| formula | symmetry | theory | result |
|---|---|---|---|
| barium orthoborate | R-3c | r2SCAN | mean Ba Bader volume 24.4 Å^3; mean B Bader volume 1.7 Å^3; mean O Bader volume 16.7 Å^3 |
| Rh4Sb3As | Pm | r2SCAN | mean Rh Bader volume 17.1 Å^3; mean Sb Bader volume 19.3 Å^3; mean As Bader volume 17.1 Å^3 |
| LaSiF | Cmcm | r2SCAN | mean La Bader volume 20.5 Å^3; mean Si Bader volume 24.7 Å^3; mean F Bader volume 12.9 Å^3 |
| Ge(SO4)2·2H2O | P21/c | r2SCAN+rVV10 | mean Ge Bader volume 5.8 Å^3; mean H Bader volume 1.3 Å^3; mean S Bader volume 3.5 Å^3; mean O Bader volume 14.4 Å^3 |
| LaAu5Ga3 | Cmcm | r2SCAN | mean La Bader volume 23.7 Å^3; mean Au Bader volume 23.3 Å^3; mean Ga Bader volume 14.0 Å^3 |
| MgPdSn | P-62m | r2SCAN | mean Mg Bader volume 6.2 Å^3; mean Pd Bader volume 25.3 Å^3; mean Sn Bader volume 25.1 Å^3 |
| MgAg12Al6 | R-3 | r2SCAN | mean Mg Bader volume 6.1 Å^3; mean Ag Bader volume 19.6 Å^3; mean Al Bader volume 12.3 Å^3 |
| LaHfCu10 | Pmmm | r2SCAN | mean La Bader volume 20.8 Å^3; mean Hf Bader volume 15.2 Å^3; mean Cu Bader volume 13.8 Å^3 |
| La6PdSn2 | P-62m | r2SCAN | mean La Bader volume 29.0 Å^3; mean Pd Bader volume 33.6 Å^3; mean Sn Bader volume 42.0 Å^3 |
| LiPaSnS4 | Imma | r2SCAN+rVV10 | mean Li Bader volume 4.4 Å^3; mean Pa Bader volume 19.0 Å^3; mean Sn Bader volume 21.4 Å^3; mean S Bader volume 33.7 Å^3 |
| SrPd2Si | Cmcm | r2SCAN | mean Sr Bader volume 18.2 Å^3; mean Pd Bader volume 23.8 Å^3; mean Si Bader volume 15.3 Å^3 |
| V2InC | P63/mmc | r2SCAN | mean V Bader volume 10.0 Å^3; mean In Bader volume 21.7 Å^3; mean C Bader volume 11.2 Å^3 |
| Sc2MgNi2 | Immm | r2SCAN | mean Sc Bader volume 12.4 Å^3; mean Mg Bader volume 6.9 Å^3; mean Ni Bader volume 26.5 Å^3 |
| HoAsS | Pnma | r2SCAN | mean Ho Bader volume 14.9 Å^3; mean As Bader volume 22.0 Å^3; mean S Bader volume 24.3 Å^3 |
| DyPt8P2 | C2/m | r2SCAN | mean Dy Bader volume 15.1 Å^3; mean Pt Bader volume 17.6 Å^3; mean P Bader volume 11.1 Å^3 |
| K2TiH2F8 | P21/c | r2SCAN | mean K Bader volume 19.3 Å^3; mean Ti Bader volume 6.5 Å^3; mean H Bader volume 1.0 Å^3; mean F Bader volume 16.5 Å^3 |
| PuI2 | P63mc | r2SCAN+rVV10 | mean Pu Bader volume 24.5 Å^3; mean I Bader volume 45.5 Å^3 |
| ScPd7P2 | I4/mmm | r2SCAN | mean Sc Bader volume 10.0 Å^3; mean Pd Bader volume 16.8 Å^3; mean P Bader volume 12.9 Å^3 |
| PrCo(CN)6 | P63/mmc | r2SCAN | mean Pr Bader volume 19.4 Å^3; mean Co Bader volume 7.7 Å^3; mean C Bader volume 10.4 Å^3; mean N Bader volume 22.3 Å^3 |
| K2CeMnO4 | P2/m | r2SCAN+U | mean K Bader volume 18.1 Å^3; mean Ce Bader volume 15.8 Å^3; mean Mn Bader volume 11.2 Å^3; mean O Bader volume 15.2 Å^3 |
| Rb3H2I | P-3m1 | r2SCAN+rVV10 | mean Rb Bader volume 32.1 Å^3; mean H Bader volume 23.9 Å^3; mean I Bader volume 56.6 Å^3 |
| La8IrCu2 | C2/m | r2SCAN | mean La Bader volume 33.0 Å^3; mean Ir Bader volume 32.9 Å^3; mean Cu Bader volume 28.9 Å^3 |
| La8CO4N3 | R-3m | r2SCAN | mean La Bader volume 20.5 Å^3; mean C Bader volume 18.6 Å^3; mean O Bader volume 14.5 Å^3; mean N Bader volume 16.3 Å^3 |
| C4H8CdF4MoN2O4 | P3221 | r2SCAN+rVV10 | mean F Bader volume 14.6 Å^3 |